DFT results

compound & symmetry & method & remark & formation enthalpy [eV per atom] \\
\hline
PtPd & P-6m2 & RPA@r2SCAN & doubtful: it includes the strain energy of another functional's geometry & 0.01 \\
In$_{7}$P$_{4}$Sb$_{3}$ & R3m, No. 160 & PBEsol & - & -0.10 \\
Ag$_{2}$GeTe$_{2}$S & Cmc2$_{1}$, No. 36 & LDA & doubtful: it includes the strain energy of another functional's geometry & -0.02 \\
Li$_{4}$NI & R$\bar{3}$m, No. 166 & HSE06 & - & -0.70 \\
Sn$_{5}$Ge$_{4}$Pb$_{3}$ & P3m1, No. 156 & WC & doubtful: it includes the strain energy of another functional's geometry & 0.17 \\
ordered Hf$_{1.5}$Ti$_{0.5}$Pd & P4mm, No. 99 & HSE06 & doubtful: it includes the strain energy of another functional's geometry & -0.55 \\
BaAgZnAs2 & I-4m2 & SevenNet-l3i5 (machine-learned potential) & - & -0.57 \\
Pb4SnSe5 & C2/m & PET-MAD-S 1.6 (machine-learned potential) & - & -0.63 \\
Li2Ca2Br5Cl & P1 & r2SCAN & - & -2.22 \\
Hf$_{3}$Ta$_{2}$NbC$_{6}$ & P$\bar{3}$m1, No. 164 & mBEEF & doubtful: it includes the strain energy of another functional's geometry & -0.85 \\
ordered Sc$_{0.5}$Ga$_{0.25}$Al$_{0.25}$N & C2/m, No. 12 & r2SCAN & - & -1.47 \\
Cs$_{4}$TlI$_{5}$ & I4, No. 79 & optB88-vdW & doubtful: it includes the strain energy of another functional's geometry & -1.68 \\
ordered FrCs$_{0.5}$K$_{1.5}$Br$_{3}$ & C2/m, No. 12 & PBEsol & - & -1.84 \\
YNb$_{2}$Ge$_{2}$ & I4/mmm, No. 139 & r2SCAN & - & -0.69 \\
FeCo4Pd & P2/m & optB88-vdW & doubtful: it includes the strain energy of another functional's geometry & 0.06 \\
AlPd$_{2}$Cu & Fm$\bar{3}$m, No. 225 & PBEsol & - & -0.63 \\
Sn$_{2}$GePb$_{7}$ & R3m, No. 160 & LDA & - & 0.26 \\
MgZrPd$_{2}$ & Fm$\bar{3}$m, No. 225 & BEEF-vdW & - & -0.67 \\
BaSrBiTaO$_{6}$ & R3, No. 146 & r2SCAN & - & -2.76 \\
BaWO$_{3}$ & Pm$\bar{3}$m, No. 221 & SCAN & - & -2.57 \\
BeMg3Se4 & I-42m & PBEsol+D3(BJ) & - & -1.05 \\
ordered Cs$_{0.25}$Rb$_{0.25}$K$_{0.5}$I & P2/m, No. 10 & TPSS & doubtful: it includes the strain energy of another functional's geometry & -1.63 \\
Sr$_{2}$AuSb & Amm2, No. 38 & GAM & doubtful: it relaxed to a cell whose proportions differ from the given one's by over 8% & -0.55 \\
ErPtBi & F-43m & PBEsol & - & -0.96 \\